Task: estimate the r²SCAN result for SrZnF4 in P21/c.
Answer: effective hole mass along the crystallographic c axis 0.98 m_0 and mh* (∥ b) 18 m_0